When a C atom (in C4F6, which has no bond to the surface; bonded to F and 2 C; one of 2 alike) of reacted octafluorocyclobutane (split into C4F6 (with no bond to the surface) and 2 × F (on Si)) on bare Si(100) in the p(2×2) buckled-dimer reconstruction (coverage = 0.85/nm2) is calculated with r²SCAN+rVV10 (remark: other products may be lower), the length of the C–F bond is 1.30 Å, the shortest C–C bond is 1.34 Å, the largest bond length d(C–C) is 1.50 Å and the height above the topmost non-hydrogen atom of the adsorbate-free surface is 3.7 Å. We ran r²SCAN+rVV10 on a C atom (bonded to F and 2 C; one of 2 alike) of intact adsorbed hexafluorobutadiene on (110) surface of molybdenum with a 2×1 superstructure of oxygen in threefold hollows at half-monolayer coverage (coverage = 0.89/nm2) (remark: a bond of the surface opens) and found that its length of the C–F bond is 1.33 Å, its shortest C–C bond is 1.34 Å, its largest bond length d(C–C) is 1.49 Å and its height above the topmost non-hydrogen atom of the adsorbate-free surface is 2.1 Å. We ran r²SCAN+rVV10 on a C atom (in C4F5; bonded to F and C, and to O of the surface) of reacted hexafluorobutadiene (split into F (on Ru) and C4F5 (on O and Ru)) on 0.25 ML O(hcp)/Ru(0001)-(2×2) (coverage = 0.99/nm2) (remark: other products may be lower) and found that its length of the C–F bond is 1.31 Å, its d_C-C is 1.49 Å, its C–O(surf) bond length is 1.22 Å and its height above the topmost non-hydrogen atom of the adsorbate-free surface is 1.5 Å. When a C atom (in C4F5; bonded to F and C, and to N of the surface) of reacted hexafluorobutadiene (split into C4F5 (on N) and F (on Si)) on non-crystalline Si3N4 functionalized with NH2 at 4.3 groups/nm² and NH at 4.3 groups/nm² (coverage = 0.86/nm2) is calculated with r²SCAN+rVV10 (remark: one small patch, and a learned potential made the glass; the surface is metastable, as it has a lower form; other products may be lower), the length of the C–F bond is 1.35 Å, the d_C-C is 1.35 Å, the C–N(surf) bond length is 1.34 Å and the height above the topmost non-hydrogen atom of the adsorbate-free surface is 0.5 Å.